Calculations on C13H9F4I2NOS (space group P21) with r2SCAN+rVV10 yield a N quadrupolar coupling constant CQ (absolute value) of 4.29 MHz, a highest nuclear quadrupole resonance frequency of nitrogen of 3.69 MHz, an electric field gradient Vzz at S of -21.6 ×10²¹ V/m², an EFG asymmetry (S) of 0.29, a S quadrupolar coupling constant CQ (absolute value) of 36.2 MHz and a highest nuclear quadrupole resonance frequency of sulfur of 18.4 MHz.
With r2SCAN meta-GGA, we obtain for GaKO4Si (space group P31c) a Ga quadrupolar coupling constant CQ (absolute value) of 8.19 MHz, a highest nuclear quadrupole resonance frequency of gallium of 4.09 MHz, an electric field gradient Vzz at Si of 0.26 ×10²¹ V/m² and an EFG asymmetry (Si) of 0.00.
Calculations on F5Fr2NbO (space group I4mm) with HSE06 hybrid DFT yield a calculated electronic band gap of 6.30 eV.
With r2SCAN meta-GGA, we obtain for GeMg8Pt2 (space group Immm) a plasma frequency of 4.85 eV, a square root of the mean-square Fermi velocity of 6.93 ×10⁵ m/s, a figure of merit ρ0λ of 15.6 ×10⁻¹⁶ Ω m², a ħω_p,min of 4.36 eV, a max. plasma freq. of 5.48 eV and a ρλ product along the best axis of 12.1 ×10⁻¹⁶ Ω m².
Calculations on strontium orthophosphate (Sr3(PO4)2) (space group Cmce) with r2SCAN meta-GGA yield an effective mass of electrons along the crystallographic a axis of 0.49 m_0, an electron effective mass me* along the c direction of 0.52 m_0 and an effective mass of electrons along the crystallographic b axis of 0.52 m_0.
Calculations on CrK3O8P2 (space group C2/m) with r2SCAN+U shifted to the HSE06 gap yield a direct-transition absorption onset at α = 1 × 10⁴ cm⁻¹ of 5.17 eV, a calculated absorption edge offset above Eg of 0.17 eV, a direct-transition absorption onset at α = 10 × 10⁴ cm⁻¹ of 5.70 eV, a direct absorption coefficient at 589 nm of 0.00 per μm and a theoretical maximum power conversion efficiency of a 0.5 μm thick solar cell from direct absorption of 0.0 %.
Calculations on EuGe2Ru2 (space group I4/mmm) with r2SCAN meta-GGA yield a n(Eu 5d) per atom summed over filled states of 1.6, a DOS-weighted average of E − EF over occupied Eu 5d states of -3.30 eV, a n(Eu 4f) per atom summed over filled states of 6.8, a DOS-weighted average of E − EF over occupied Eu 4f states of -0.38 eV, a n(Ru 4d) per atom summed over filled states of 7.5 and a DOS-weighted average of E − EF over occupied Ru 4d states of -2.12 eV.
Calculations on CuGe4Ni3Y2 (space group P-4m2) with r2SCAN meta-GGA yield a calculated electronic band gap of 0.00 eV.
Calculations on CuTe2Zr (space group P21/m) with r2SCAN+rVV10 yield a Zr quadrupolar coupling constant CQ (absolute value) of 16.7 MHz and a highest nuclear quadrupole resonance frequency of zirconium of 4.68 MHz.
With r2SCAN+U, we obtain for LiMg14MnO16 (space group Pmmm) a Mn local moment of 3.36 μB.
Calculations on Ca(SCN)2·2H2O (space group Pnma) with r2SCAN+rVV10 shifted to the HSE06 gap yield a n∞ of 1.79, a clamped-ion dielectric permittivity ε(∞) of 3.22, a refractive index at 589 nm of 1.83, a zero-frequency electronic birefringence Δn(0) of 0.378, a birefringence value (Δn) at λ = 589 nm of 0.416 and an Abbe number of 28.
With r2SCAN meta-GGA, we obtain for Fe3IrP2 (space group Pmc21) a single-crystal elastic constant C11 of 349 GPa, a single-crystal elastic constant C12 of 125 GPa, a single-crystal elastic constant C13 of 159 GPa, a single-crystal elastic constant C22 of 405 GPa, a single-crystal elastic constant C23 of 183 GPa and a single-crystal elastic constant C33 of 319 GPa.
With r2SCAN+rVV10, we obtain for As2GeSr (space group C2/c) a valence-band separation Ev1 − Ev2 of 0.00 eV.
With r2SCAN+U+rVV10, we obtain for I6MnRb2Sr (space group R-3) a me* of 6.70 m_0.
With r2SCAN meta-GGA, we obtain for CaLaN4 (space group C2) an average QTAIM atomic volume of Ca of 12.2 Å3, an average QTAIM atomic volume of La of 19.4 Å3 and an average QTAIM atomic volume of N of 13.0 Å3.
Calculations on CLiPaSe (space group R-3m) with r2SCAN meta-GGA yield a calculated min. direct gap of 0.90 eV and a calculated band gap including spin-orbit coupling of 0.55 eV.
With r2SCAN meta-GGA, we obtain for As3Ga5S3 (space group Pmm2) a Ga–S nearest-neighbor distance of 2.21 Å and a Ga–As nearest-neighbor distance of 2.42 Å.
Calculations on scandium orthophosphate (ScPO4) (space group P6422) with r2SCAN meta-GGA yield a n(Sc 3d) per atom summed over filled states of 1.2, an occupied Sc 3d band center relative to the valence band maximum of -2.84 eV, a n(P 3p) per atom summed over filled states of 1.0, an occupied P 3p band center relative to the valence band maximum of -4.68 eV, a n(O 2p) per atom summed over filled states of 5.0 and an occupied O 2p band center relative to the valence band maximum of -2.35 eV.
With HSE06 hybrid DFT, we obtain for F4PbRa (space group P4/nmm) a calculated electronic band gap of 5.26 eV.
With r2SCAN+U, we obtain for NbO9Sr3V2 (space group P2) a total magnetic moment per atom of 0.00 μ_B/atom.
Calculations on Ba4PtAu (space group P4/mmm) with r2SCAN meta-GGA yield a Fermi-level density of states g(EF) in the presence of SOC of 0.59 per eV per atom.
With r2SCAN+rVV10, we obtain for Sn5Te4S (space group I4/mmm) a partial DOS of Sn 5s states at EF per eV and Sn atom of 0.008, a partial DOS of Sn 5p states at EF per eV and Sn atom of 0.055, a partial DOS of Te 5s states at EF per eV and Te atom of 0.004, a partial DOS of Te 5p states at EF per eV and Te atom of 0.020 and a partial DOS of S 3p states at EF per eV and S atom of 0.011.
With r2SCAN meta-GGA, we obtain for AlGa4In3Sr2 (space group P-4m2) a formation energy per atom of -0.39 eV/atom.
Calculations on AgAu9Mn2 (space group P4/mmm) with r2SCAN meta-GGA yield a partial DOS of Mn 3d states at EF per eV and Mn atom of 0.28, a partial DOS of Ag 4d states at EF per eV and Ag atom of 0.029 and a partial DOS of Au 5d states at EF per eV and Au atom of 0.11.
With r2SCAN meta-GGA, we obtain for AuGeY2 (space group Amm2) a wavelength of the reflectance dip of 520 nm and a reflectance at the dip of 45 %.
With r2SCAN meta-GGA, we obtain for Ga6La5Y (space group Cmmm) a bulk modulus of 58 GPa.
Calculations on Ge5Ta2Ti4 (space group Ibam) with r2SCAN meta-GGA yield a formation energy per atom of -0.58 eV/atom.
With r2SCAN meta-GGA, we obtain for Mo2V (space group Cmcm) a resistivity–mean free path product along the worst axis of 10.6 ×10⁻¹⁶ Ω m².
With r2SCAN meta-GGA, we obtain for Ta2WRh9 (space group P4/mmm) a Fermi-level density of states g(EF) in the presence of SOC of 0.48 per eV per atom and a SOC-corrected cohesive energy of 6.34 eV/atom.
With r2SCAN meta-GGA, we obtain for CrGa2IrRh4 (space group P4/mmm) a formation energy per atom of -0.39 eV/atom.
With r2SCAN meta-GGA, we obtain for Ca2Ni4P3Zn (space group P-4m2) a partial DOS of Ca 3d states at EF per eV and Ca atom of 0.38, a partial DOS of Ni 3d states at EF per eV and Ni atom of 0.64, a partial DOS of Zn 3d states at EF per eV and Zn atom of 0.011 and a partial DOS of P 3p states at EF per eV and P atom of 0.40.
Calculations on Cs3Sn4Br12 (space group Im-3m) with r2SCAN+rVV10 yield an electric field gradient Vzz at Br of 31.6 ×10²¹ V/m², an EFG asymmetry (Br) of 0.09, a Br quadrupolar coupling constant CQ (absolute value) of 236 MHz and a highest nuclear quadrupole resonance frequency of bromine of 118 MHz.